Simulation summary

Calculations on rhombohedral Sb in R-3m (-0.75% uniaxial strain along [1-100]) with r2SCAN yield a calculated E_g of 0.0 eV. In experiments on unstrained Sb (amorphous), the band gap is 0.1 eV.
With HSE06, we obtain for Fe6AlBiN2 in Fm-3m a calculated E_g of 0.0 eV.